Crystal; Space group; Case; Theory; Result
Rh5In4Al; C2/m; (31-2) surface; RPBE; "RPBE-calculated oxygen adsorption energy ΔE_O* 0.28 eV; CO adsorption energy (RPBE) -1.58 eV; ΔE_O* − ΔE_CO* from RPBE 1.86 eV"
ZnGaAlO4; Imma; -; r2SCAN; "shear modulus μ 98 GPa; modulus of elasticity 253 GPa"
ordered Ba0.75Ca0.25Al2O4; P-31m; -; r2SCAN; atomic volume 14 Å^3/atom
Zr3Ni(001) surface; Cmcm; NSP calculation; r2SCAN; surface energy γ 2.0 J/m^2